Calculated properties

PBEsol on rescaled r2SCAN geometries run on Cu in #225, (100) cleavage through a layer of substitutional Ga on Cu sites, 3.92 Ga atoms/nm² (1 per 4 primitive surface cells), charge-neutral supercell, cleaved between atomic layers 1.79 Å apart (remark: not checked against measurements) finished: change in unrelaxed cleavage energy per Ga atom with respect to the pristine crystal = -0.41 eV, critical stress σc for rigid cleavage, estimated at the r²SCAN peak-stress opening = 23.1 GPa, relative change in cohesive strength vs. the pure crystal (estimated at the r2SCAN peak-stress separation) = -7.4 %